Calculated properties

r2SCAN gives a neutral Co vacancy (12-fold site) in Zr4Co7Ge3Si3 in R3m (34-atom cell, from the pure elements) a formation energy of 1.8 eV.
r2SCAN gives Nᵢ⁰ in Ga₂ZrMg in P4/mmm (32 atoms per supercell, pure elements as reference) a formation energy of -0.3 eV.